Simulation summary

DFT (LDA) predicts that a 2D sheet of HfSSe (bilayer, 0° twist, Se atop Hf) (remark: doubtful) has an E_vac − E_CBM of 5.4 eV.
mBEEF predicts that TiMnCoGa (space group F-43m, no. 216) (remark: doubtful) has an electronic density of states near the Fermi level (within about 0.4 eV) of 0.917 states/eV per atom, an electron spin polarization in an energy window around EF of -43.71 % and a maximum local spin moment of 3.160 μ_B.
DFT-r2SCAN gives Ti₂TaVN₂ (space group P4mm, no. 99) a computed band gap Eg of 0.0 eV.
PET-OMat-S (machine-learned potential) predicts that SrCaMg₂Cu₄ (space group P4/mmm, no. 123) (1/1 SL) has a C44 of 22.71 GPa, a Poisson's ratio (Voigt–Reuss–Hill average) of 0.291, a longitudinal wave speed cL in a polycrystal of 4.130 km/s, a transverse elastic wave velocity in the polycrystal of 2.243 km/s and a Debye temperature derived from elastic moduli of 274.9 K.
DFT-HSE06 gives BaMg₂AuCd (space group I4mm, no. 107) an atomic volume of 28 Å3/atom.
PET-OMAD-S (machine-learned potential) predicts that YSi2 (space group P6/mmm) has an enthalpy of formation of -0.6 eV/atom.
HISS predicts that MgCdSc4O2 (space group R-3m) (1 + 1 superlattice) has an electronic density of states near the Fermi level (within about 0.4 eV) of 0.426 states/eV per atom.
DFT-r2SCAN gives Ta₄V₂FeRu (space group P4/mmm, no. 123) (1/1 SL) a net magnetic moment μ of 0.0 μB per atom.